DFT results

Sc4Hf in Cmmm / r2SCAN / elastic modulus c11: 108 GPa / elastic modulus c12: 43.6 GPa / elastic modulus c13: 36.4 GPa / elastic modulus c22: 113 GPa / elastic modulus c23: 27.5 GPa / elastic modulus c33: 130 GPa